| compound | case | theory | remark | result |
|---|---|---|---|---|
| rutile TiO2 with 2 Al for Ti and 1 O vacancy in 12 formula units | lowest arrangement found, stress-free, space group Pm | PBEsol | not checked against measurements | lowest Γ-point optical phonon frequency (35-atom cell, no LO-TO splitting) 32 cm-1; highest optical phonon frequency at q = 0 (35-atom cell, no non-analytical correction) 822 cm-1 |
| rutile TiO2 with 3 Ga for Ti and 1 interstitial Ga in 16 formula units | lowest arrangement found, stress-free, space group P1 | PBEsol | not checked against measurements; the rutile cell can't hold a distortion that may lower it | lowest Γ-point optical phonon frequency (49-atom cell, no LO-TO splitting) 88 cm-1; highest optical phonon frequency at q = 0 (49-atom cell, no non-analytical correction) 819 cm-1 |
| Al-substituted rutile TiO2 (8-f.u. supercell, 2 Al_Ti, 1 oxygen vacancy) | lowest-energy config. found, (101) film, ε_biaxial = +1%, SG P1 | PBEsol | not checked against measurements | lowest Γ-point optical phonon frequency (23-atom cell, no LO-TO splitting) 90 cm-1; highest optical phonon frequency at q = 0 (23-atom cell, no non-analytical correction) 844 cm-1 |
| P/N co-substituted anatase TiO2 with 1 P on the Ti sublattice and 1 N on the O sublattice per 8 f.u. | most stable configuration found, fully relaxed cell, P1 symmetry | PBEsol | not checked against measurements | lowest Γ-point optical phonon frequency (24-atom cell, no LO-TO splitting) 47 cm-1; highest optical phonon frequency at q = 0 (24-atom cell, no non-analytical correction) 1029 cm-1 |